Simulation summary

compound  functional  d_reactant(Cr-F), leaving ligand [Å]  total Wiberg-Mayer bond order to the dissociating ligand  relaxed bond force constant k_relaxed for the bond that dissociates [N/m]  sum of Bader atomic charges over the leaving ligand in the reactant [e]  electronic dissociation energy to unrelaxed fragments [kJ/mol]
gas-phase reaction CrO2F2 → CrO2F + F  PBE0-D3(BJ)  1.698  0.73  506  -0.55  435